Simulation summary

According to RPBE, diffusion of the pair of substitutional Ta and a vacancy on Al sites along the Σ5 (310)[001] symmetric tilt grain boundary in CsCl-type IrAl (remark: not checked against measurements) has a segregation energy from the same defect in bulk IrAl (negative if bound) of -1.03 eV.